Computed values

Cs2Cu2PaS4 (C2/m) | r2SCAN+rVV10 shifted to the HSE06 gap | refractive index n along [010] at λ = 589 nm 1.25 | refractive index at 589 nm nearly normal to the ab plane 2.13 | index of refraction at 589 nm along a principal axis tilted 4° from a 2.52
ScCuAg2 (I-4m2) | r2SCAN | reflectance at a wavelength of 450 nm 43 % | reflectance at a wavelength of 550 nm 47 % | reflectance at a wavelength of 633 nm 55 % | reflectance at a wavelength of 650 nm 56 %